DFT results

When SnGeSi2O8 [Immm] (+2% uniaxial strain along [100], other dimensions held) is calculated with rigid-ion Morse (force field), the strain-induced change in total energy is 5.542 meV per atom and the uniaxial tensile stress (negative in compression) is 9.061 GPa.
We ran PBE on Ti2Sn3O10 [Cmm2, orthorhombic] and found that its cell volume per atom is 12 Å³ per atom.
When Li2TiF6 [P42/mnm] is calculated with PET-MAD-S 1.6 (machine-learned potential), the lowest optical-branch frequency at the BZ center (negative for an imaginary mode) is 69.98 cm-1.
We ran PBE on 2H-LiNbS2 (at 8 GPa) (remark: without LO-TO splitting) and found that its ω_max(Γ) is 506 cm-1.
We ran GFN1-xTB (tight binding) on Ga5P3As2 [Cm] and found that its cell volume per atom is 23 Å³ per atom.
We ran SevenNet-0+D3(BJ) (machine-learned potential) on cubic perovskite KNbO3 (-2.25% (110) biaxial strain, out-of-plane dimension fixed) (remark: without LO-TO splitting) and found that its ω_max(Γ) is 553 cm-1. When unstrained KNbO3 (cubic, Pm-3m) is measured, the highest zone-centre phonon is 826 cm⁻¹ (710 K, LO3 mode, IR reflectance).
We ran GW (G0W0@PBEsol) on ordered Sn0.5Si0.5C [P3m1, trigonal] (under uniaxial strain of -3% in the [0001] direction) and found that its calculated Eg (direct) is 2.823 eV.
We ran SCAN on SnSi5C3Ge3 [P3m1, trigonal] (remark: doubtful) and found that its density of states within about 0.4 eV of the Fermi energy is 0.258 states/eV per atom.
When Cu2BiBr [P-6m2, hexagonal] is calculated with PBE, the cell volume per atom is 21 Å³ per atom.
When PdCoOS [R3m] (+1% biaxial strain in the (11-20) plane) is calculated with PBEsol, the average Fermi velocity is 2.665 10⁵ m/s, the strain-induced change in total energy is 2.713 meV per atom and the average in-plane stress (tensile positive) is 3.508 GPa.
We ran PBE on SiC [P3m1, trigonal] and found that its calculated Eg (direct) is 2.860 eV. Experiment gives SiC (cubic, F-43m) a smallest direct gap of 6.0 eV (300 K).
When ordered Si0.25Ge0.75 [P3m1, trigonal] ((0001) in-plane biaxial strain of +1.5%) is calculated with PBE, the cell volume per atom is 24 Å³ per atom.
We ran optB88-vdW on ordered W0.5Mo0.5Te2 [P-6m2, hexagonal] (+3% (0001) biaxial strain, out-of-plane dimension fixed) and found that its strain-induced change in total energy is 21.53 meV per atom and its average in-plane stress (tensile positive) is 3.953 GPa.
When ordered Hf0.5Ti0.5N [P-6m2, hexagonal] (lattice fixed to that of HfZrN2) is calculated with PBE (remark: doubtful), the average Fermi velocity is 3.527 10⁵ m/s.
When PtAgCuAl [Pmmm] is calculated with optB88-vdW (remark: without LO-TO splitting), the ω_max(Γ) is 224 cm-1.
We ran PBE+D3(BJ) on HfS2 [P63mc, hexagonal] (remark: doubtful) and found that its cell volume per atom is 22 Å³ per atom.